Simulation summary

amorphous Ga2O3, Ga atom (bonded to 4 O; 3.80 Å from the defect) at an O vacancy holding two H (charge 0; as two H on metals; the missing O was bonded to 3 Ga; nearest metals Ga at 1.6 Å, Ga at 2.0 Å, Ga at 2.1 Å, Ga at 3.0 Å and Ga at 3.6 Å) by DFT (r2SCAN) (remark: not checked against measurements; a learned potential made the glass; with the core hole its sign may differ) => Ga 1s binding energy shift in the initial-state approximation, relative to the Ga mean in the pristine film -0.07 eV, ΔE_B(Ga 1s, initial state) with respect to the same site in the defect-free cell 0.03 eV
amorphous Ga-Zn oxide (Ga:Zn = 1:5), Ga atom (bonded to 4 O; 3.32 Å from the defect) at an O vacancy holding two H (charge +2; as one H on metal and a hydroxyl; the missing O was bonded to 2 Ga and 1 Zn; nearest metals Ga at 1.7 Å, Zn at 2.0 Å, Ga at 2.9 Å, Zn at 3.0 Å and Ga at 3.3 Å) by DFT (r2SCAN) (remark: not checked against measurements; a learned potential made the glass; without the cell's charged background, about 0.2 eV higher per unit of positive charge; with the core hole its sign may differ) => Ga 1s binding energy shift in the initial-state approximation, relative to the Ga mean in the pristine film 0.28 eV, ΔE_B(Ga 1s, initial state) with respect to the same site in the defect-free cell 0.26 eV
amorphous phase of In-Ga-Zn-O with 1:2:1 cation stoichiometry, Ga atom (bonded to 4 O; 3.75 Å from the defect) at an O vacancy (charge 0; the missing O was bonded to 2 Ga and 2 Zn; nearest metals Ga at 1.3 Å, Zn at 1.8 Å, Zn at 2.0 Å, Ga at 2.4 Å and Ga at 3.2 Å) by DFT (r2SCAN) (remark: not checked against measurements; a learned potential made the glass; includes a lasting rearrangement of the glass; with the core hole its sign may differ) => Ga 1s binding energy shift in the initial-state approximation, relative to the Ga mean in the pristine film -0.15 eV, ΔE_B(Ga 1s, initial state) with respect to the same site in the defect-free cell 0.01 eV
amorphous In-Ga-Zn oxide (In:Ga:Zn = 1:3:6), Ga atom (bonded to 4 O; 2.50 Å from the defect) at interstitial H (charge -1; as a hydroxyl; nearest metals Ga at 2.5 Å, Zn at 2.5 Å, In at 3.0 Å, In at 3.0 Å and Ga at 3.0 Å) by DFT (r2SCAN) (remark: not checked against measurements; a learned potential made the glass; it may ionize in a larger cell; metals trap two of the electrons, and in HSE06 such forms are almost never as stable as charge +1; without the cell's charged background, about 0.2 eV higher per unit of positive charge; with the core hole its sign may differ) => Ga 1s binding energy shift in the initial-state approximation, relative to the Ga mean in the pristine film 0.00 eV, ΔE_B(Ga 1s, initial state) with respect to the same site in the defect-free cell -0.03 eV
amorphous phase of In-Ga-Zn-O with 4:1:1 cation stoichiometry, Ga atom (with a share of the trapped electrons; neighbours O at 1.86, 1.88 and 2.00 Å; nearest metal Zn at 2.44 Å; 4.07 Å from the defect) at interstitial H (charge -1; as a hydroxyl; nearest metals Zn at 2.4 Å, In at 2.7 Å, In at 3.1 Å, Ga at 3.1 Å and Ga at 3.2 Å) by DFT (r2SCAN) (remark: not checked against measurements; a learned potential made the glass; it may ionize in a larger cell; metals trap two of the electrons, and in HSE06 such forms are almost never as stable as charge +1; includes a lasting rearrangement of the glass; without the cell's charged background, about 0.2 eV higher per unit of positive charge; with the core hole its sign may differ) => Ga 1s binding energy shift in the initial-state approximation, relative to the Ga mean in the pristine film -0.13 eV, ΔE_B(Ga 1s, initial state) with respect to the same site in the defect-free cell -0.25 eV
amorphous oxide of Ga and Zn in the atomic ratio 5:1, Ga atom (with a share of the trapped electrons; neighbours O at 1.87, 1.88 and 1.90 Å; nearest metal Ga at 2.46 Å; 1.63 Å from the defect) at an O vacancy (charge 0; the missing O was bonded to 3 Ga; nearest metals Ga at 1.5 Å, Ga at 1.6 Å, Ga at 2.1 Å, Ga at 3.6 Å and Ga at 3.7 Å) by DFT (r2SCAN) (remark: not checked against measurements; a learned potential made the glass; with the core hole its sign may differ) => Ga 1s binding energy shift in the initial-state approximation, relative to the Ga mean in the pristine film 0.09 eV, ΔE_B(Ga 1s, initial state) with respect to the same site in the defect-free cell 0.07 eV
amorphous oxide of Ga and Zn in the atomic ratio 1:1, Ga atom (bonded to 5 O; to 4 O without the defect; 3.31 Å from the defect) at an O vacancy (charge +2; the missing O was bonded to 2 Ga and 2 Zn; nearest metals Ga at 1.9 Å, Zn at 2.2 Å, Zn at 2.3 Å, Ga at 3.3 Å and Zn at 3.6 Å) by DFT (r2SCAN) (remark: not checked against measurements; a learned potential made the glass; includes a lasting rearrangement of the glass; without the cell's charged background, about 0.2 eV higher per unit of positive charge; with the core hole its sign may differ) => Ga 1s binding energy shift in the initial-state approximation, relative to the Ga mean in the pristine film 0.15 eV, ΔE_B(Ga 1s, initial state) with respect to the same site in the defect-free cell 0.03 eV
amorphous oxide of In and Ga in the atomic ratio 1:2, Ga atom (bonded to 5 O; 2.70 Å from the defect) at interstitial H (charge +1; as a hydroxyl; nearest metals Ga at 2.2 Å, Ga at 2.4 Å, Ga at 2.7 Å, Ga at 2.7 Å and Ga at 2.8 Å) by DFT (r2SCAN) (remark: not checked against measurements; a learned potential made the glass; includes a lasting rearrangement of the glass; without the cell's charged background, about 0.2 eV higher per unit of positive charge; with the core hole its sign may differ) => Ga 1s binding energy shift in the initial-state approximation, relative to the Ga mean in the pristine film 0.23 eV, ΔE_B(Ga 1s, initial state) with respect to the same site in the defect-free cell 0.29 eV